Computed values

Calculations on pyrochlore Cd2Ru2O7 with r2SCAN yield a bulk modulus of 181 GPa.
Calculations on FeCoRhPt (No. 119) with r2SCAN yield a C11 of 269 GPa, a C12 of 145 GPa, a C13 of 197 GPa, a C33 of 304 GPa, a C44 of 133 GPa and a C66 of 151 GPa.